Simulation summary

We ran DFT-r2SCAN on BaLaO<sub>6</sub>Zr<sub>2</sub> (space group P4/mmm, #123) (using the BaLaTi<sub>2</sub>O<sub>6</sub> cell parameters) and found that its mean distance to the nearest neighbour is 2.135 Å and its mean distance from the Zr site to its 6 nearest neighbours is 1.986 Å.

We ran DFT-HSE06 on cubic scandium mononitride (uniaxial strain ∥ [111]: +4.5%, transverse dimensions constant) and found that its mean distance to the nearest neighbour is 2.279 Å, its shortest distance from N to its first shell of neighbours is 2.279 Å and its longest distance from N to its first shell of neighbours is 2.279 Å.

When ordered Zn<sub>0.5</sub>Cd<sub>0.5</sub>GeP<sub>1.5</sub>As<sub>0.5</sub> (space group P1, #1) (using the ZnCdSi<sub>2</sub>P<sub>3</sub>As cell parameters) is calculated with DFT-r2SCAN, the mean distance to the nearest neighbour is 2.336 Å and the mean distance from the Ge site to its 4 nearest neighbours is 2.326 Å.

When Be<sub>2</sub>Cd<sub>3</sub>Se<sub>5</sub> (space group R3m, #160) (using the Be<sub>2</sub>Zn<sub>3</sub>Se<sub>5</sub> cell parameters) is calculated with DFT-HSE06, the mean distance to the nearest neighbour is 2.305 Å and the mean distance from the Cd site to its 4 nearest neighbours is 2.485 Å.

We ran DFT-PBEsol on Cl<sub>2</sub>MnZn (space group C2/m, #12) (using the MnHgCl<sub>2</sub> cell parameters) and found that its mean distance to the nearest neighbour is 2.758 Å and its mean distance from the Zn site to its 12 nearest neighbours is 3.698 Å.

We ran DFT-r2SCAN on copper antimony diselenide (CuSbSe<sub>2</sub>) (space group Pnma, #62) (using the CuSbS<sub>2</sub> cell parameters) and found that its mean distance to the nearest neighbour is 2.389 Å and its mean distance from the Se site to its first shell of neighbours is 2.380 Å.

We ran DFT-r2SCAN on AuMg<sub>3</sub>Rh<sub>2</sub> (space group Cmmm, #65) (using the Mg<sub>3</sub>Rh<sub>2</sub>Ni cell parameters) and found that its mean distance to the nearest neighbour is 2.624 Å and its mean distance from the Au site to its 8 nearest neighbours is 2.695 Å.

When Cu<sub>3</sub>Sn (space group I4/mmm, #139) (using the Cu<sub>3</sub>Ge cell parameters) is calculated with DFT-r2SCAN, the mean distance to the nearest neighbour is 2.592 Å and the mean distance from the Sn site to its 12 nearest neighbours is 2.596 Å.

We ran DFT-r2SCAN on Br<sub>3</sub>ClHgRb<sub>2</sub> (space group Cm, #8) (using the K<sub>2</sub>HgBr<sub>3</sub>Cl cell parameters) and found that its mean distance to the nearest neighbour is 2.867 Å and its mean distance from the Rb site to its 7 nearest neighbours is 3.375 Å.

When PtSeTe (space group P-3m1, #164) (uniaxial strain ∥ [1-100]: -2.25%, transverse dimensions constant) is calculated with r²SCAN+D3(BJ), the mean distance to the nearest neighbour is 2.588 Å, the shortest distance from Te to its first shell of neighbours is 2.646 Å and the longest distance from Te to its first shell of neighbours is 2.659 Å.

We ran DFT-r2SCAN on In2Ga2BAs5 (space group I-4m2) (+4.5% uniaxial strain along [110], other dimensions held) and found that its mean distance to the nearest neighbour is 2.455 Å, its shortest distance from In to its first shell of neighbours is 2.622 Å and its longest distance from In to its first shell of neighbours is 2.630 Å.

When zinc diiodide (ZnI<sub>2</sub>) (space group P-3m1, #164) (using the ZnAt<sub>2</sub> cell parameters) is calculated with HSE06+D3, the mean distance to the nearest neighbour is 2.880 Å and the mean distance from the I site to its 3 nearest neighbours is 2.880 Å.

We ran DFT-r2SCAN on InGa3As2Sb2 (space group R3m) (+3% biaxial strain in the (11-20) plane, other dimensions held) and found that its mean distance to the nearest neighbour is 2.602 Å, its shortest distance from As to its first shell of neighbours is 2.507 Å and its longest distance from As to its first shell of neighbours is 2.637 Å.

We ran DFT-r2SCAN on Au<sub>4</sub>In<sub>3</sub>Zn (space group P4/mmm, #123) (using the Mg<sub>3</sub>Au<sub>4</sub>Zn cell parameters) and found that its mean distance to the nearest neighbour is 2.787 Å and its mean distance from the In site to its first shell of neighbours is 2.981 Å.

When half-Heusler BiRhZr (under biaxial strain of +2% in the (001) plane, other dimensions fixed) is calculated with DFT-r2SCAN, the mean distance to the nearest neighbour is 2.811 Å, the shortest distance from Rh to its first shell of neighbours is 2.811 Å and the longest distance from Rh to its first shell of neighbours is 2.811 Å.

We ran DFT-r2SCAN on AgIn<sub>2</sub>Ir (space group Pmmm, #47) (using the IrRhIn<sub>2</sub> cell parameters) and found that its mean distance to the nearest neighbour is 2.773 Å and its mean distance from the Ag site to its 14 nearest neighbours is 2.994 Å.

When Cu2ZnPbTe4 (space group I-42m) (on the lattice of Cu2ZnGeTe4) is calculated with DFT-r2SCAN, the mean distance to the nearest neighbour is 2.561 Å and the mean distance from the Pb site to its 4 nearest neighbours is 2.854 Å.

When MgCu (space group Cmcm) (on the lattice of MgZn) is calculated with DFT-PBEsol, the mean distance to the nearest neighbour is 2.641 Å and the mean distance from the Cu site to its 11 nearest neighbours is 2.826 Å.

We ran DFT-r2SCAN on Ge<sub>2</sub>NbTi (space group P2/m, #10) (using the HfTiGe<sub>2</sub> cell parameters) and found that its mean distance to the nearest neighbour is 2.661 Å and its mean distance from the Nb site to its 12 nearest neighbours is 2.938 Å.

When tantalum phosphide (TaP) (space group I4<sub>1</sub>md, #109) (uniaxial strain ∥ [110]: -2.4%, transverse dimensions constant) is calculated with DFT-r2SCAN, the mean distance to the nearest neighbour is 2.485 Å, the shortest distance from Ta to its first shell of neighbours is 2.485 Å and the longest distance from Ta to its first shell of neighbours is 2.537 Å.

We ran DFT-r2SCAN on AuCu<sub>2</sub>In<sub>2</sub>PdZr<sub>2</sub> (space group P-4m2, #115) (using the Zr<sub>2</sub>PdNiCu<sub>2</sub>In<sub>2</sub> cell parameters) and found that its mean distance to the nearest neighbour is 2.764 Å and its mean distance from the Au site to its 8 nearest neighbours is 2.796 Å.

When ordered PtAl<sub>0.25</sub>Ga<sub>0.75</sub>Ge (space group P-43m, #215) (uniaxial strain ∥ [001]: +2%, transverse dimensions constant) is calculated with DFT-r2SCAN, the mean distance to the nearest neighbour is 2.584 Å, the shortest distance from Al to its first shell of neighbours is 2.559 Å and the longest distance from Al to its first shell of neighbours is 2.559 Å.

We ran rVV10 on Lu<sub>2</sub>N (space group R-3m, #166) (using the Y<sub>2</sub>N cell parameters) and found that its mean distance to the nearest neighbour is 2.436 Å and its mean distance from the Lu site to its 3 nearest neighbours is 2.436 Å.

When Lu2SbO2 (space group I4/mmm) (on the lattice of La2SbO2) is calculated with DFT-r2SCAN, the mean distance to the nearest neighbour is 2.572 Å and the mean distance from the Lu site to its 4 nearest neighbours is 2.263 Å.

We ran DFT-r2SCAN on AlBGa<sub>3</sub>P<sub>5</sub> (space group Imm2, #44) (using the Ga<sub>3</sub>AlBAs<sub>5</sub> cell parameters) and found that its mean distance to the nearest neighbour is 2.365 Å and its mean distance from the P site to its 4 nearest neighbours is 2.387 Å.

We ran DFT-r2SCAN on Au<sub>2</sub>CaSe<sub>2</sub>SnTe<sub>2</sub> (space group C2, #5) and found that its mean distance to the nearest neighbour is 2.566 Å and its mean distance from the Sn site to its 4 nearest neighbours is 2.691 Å.

When ordered Cd<sub>0.25</sub>Hg<sub>0.25</sub>Zn<sub>0.5</sub>S (space group I-42m, #121) (using the MgHgZn<sub>2</sub>S<sub>4</sub> cell parameters) is calculated with DFT-r2SCAN, the mean distance to the nearest neighbour is 2.376 Å and the mean distance from the Cd site to its 4 nearest neighbours is 2.505 Å.

When cubic spinel zinc gallate (uniaxial strain ∥ [110]: +3%, transverse dimensions constant) is calculated with DFT-HSE06, the mean distance to the nearest neighbour is 1.992 Å, the shortest distance from Ga to its first shell of neighbours is 1.991 Å and the longest distance from Ga to its first shell of neighbours is 2.018 Å.

We ran DFT-r2SCAN on IrMnNbRu (space group F-43m, #216) (under biaxial strain of +1% in the (111) plane, other dimensions fixed) and found that its mean distance to the nearest neighbour is 2.692 Å, its shortest distance from Ir to its first shell of neighbours is 2.694 Å and its longest distance from Ir to its first shell of neighbours is 2.718 Å.

We ran DFT-r2SCAN on hafnia (HfO<sub>2</sub>) (space group Pca2<sub>1</sub>, #29) (strained +3.6% in shear between [100] and [010]) and found that its mean distance to the nearest neighbour is 2.056 Å and its shortest distance from Hf to its first shell of neighbours is 2.020 Å.

We ran HSE06+D3 on tellurium disulfide (TeS<sub>2</sub>) (space group C2, #5) (strained +6.75% in shear between [001] and [010]) and found that its mean distance to the nearest neighbour is 2.175 Å, its shortest distance from Te to its first shell of neighbours is 2.415 Å and its longest distance from Te to its first shell of neighbours is 2.420 Å.

We ran DFT-HSE06 on RbCd4P2As (space group P4/mmm) (on the lattice of RbMg4P2As) and found that its mean distance to the nearest neighbour is 2.777 Å and its mean distance from the Cd site to its 4 nearest neighbours is 2.724 Å.